Computed values

We ran r2SCAN with HSE06 band edges on c-BN (001) with a Ta2C overlayer (remark: this method failed its lab check) and found that its electron barrier is 2.82 eV and its hole barrier is 2.96 eV.